Computed values

At the r²SCAN+rVV10, with independent particles level, SnZnCo2 (Fm-3m, cubic) shows an imaginary part of the film's refractive index at 365 nm of 1.55 and a thin-film refractive index (n) at λ = 365 nm of 2.69.

According to r²SCAN with the coupling to phonons, Sc2SeS (R-3m, rhombohedral) (spin-orbit: if heavy) has a linear specific heat coefficient γ_el (r2SCAN, incl. any SOC correction) of 6.52 mJ/(mol K²).

According to time-dependent r²SCAN, Sn6TlAu12 (R-3, rhombohedral) has a main peak position of the TDDFT energy-loss function of 18.3 eV.

According to perturbation theory (r²SCAN), ZnCd2MgTe4 (I-4, tetragonal) has an AMSET input high-frequency relative permittivity of 6.8.

At the r²SCAN+U level, FeTlF3 (Cmmm, orthorhombic) shows a maximum on-site magnetic moment of 3.49 Bohr magnetons, a magnetisation μ_0M of 0.00 T and an energy change from FM to the most stable non-FM ordering of -35 meV per magnetic atom.

According to Boltzmann equation in the hybrid HSE06, TaLiTeO6 (R3, rhombohedral) has a relative weight of the Wigner coherence term in κ_lat at 300 K (BTE with the HSE06 hybrid functional) of 2.76 %, a lattice thermal conductivity anisotropy ratio κ_max/κ_min at 300 K (BTE, HSE06) of 1.41, a HSE06 lattice thermal conductivity along the least conductive direction at 300 K of 10.76 W/(m K), a HSE06-BTE average phonon linewidth normalized by frequency at 300 K of 1.71 % and an orientationally averaged κ_ph at T = 300 K from the BTE with HSE06 force constants of 12.23 W/(m K).

At the r²SCAN+rVV10 level, AgRuLa3 (Cmcm, orthorhombic) shows a heat of formation of -0.26 eV/atom.

At the r²SCAN+rVV10 level, ilmenite-type ZnTiO3 (R-3) shows a calculated Kane energy at the minimum direct band gap of 0.03 eV.